Computed values

When a Ru atom (in C9H9O3Ru; bonded to 7 C) of the adsorbed product of the step Ru(dmbd)(CO)3 → C9H9O3Ru* + H* (Ru(dmbd)(CO)3 dissociates at a C-H bond of one of the diene's methyls; dmbd = 2,3-dimethylbutadiene) on bare (0001)-oriented ruthenium surface (adsorption density 0.99 nm⁻²) is calculated with RPBE ΔSCF on r²SCAN+rVV10 geometries (remark: its lab check passed, but had no case like this; the product may have lower forms; a charge-transfer final state, so the main line may lie higher; less sure for a transition metal in a compound), the core-level Ru 3d5/2 binding energy (from the Fermi level, calibrated to one measured line) is 281.15 eV and the core-level Ru 3d5/2 binding-energy shift (relative to the substrate's own line) is 1.16 eV.